1. YScNiCu in Amm2: r²SCAN Cu 3d orbital occupancy per atom 9.7, copper 3d band centre (filled states only, Fermi level at zero) -3.61 eV
2. LaScCu2Ge2 in P-3m1: r²SCAN Cu 3d orbital occupancy per atom 9.7, copper 3d band centre (filled states only, Fermi level at zero) -3.51 eV, Ge 4s orbital occupancy per atom 1.4, germanium 4s band centre (filled states only, Fermi level at zero) -8.91 eV, Ge 4p orbital occupancy per atom 3.4, germanium 4p band centre (filled states only, Fermi level at zero) -2.75 eV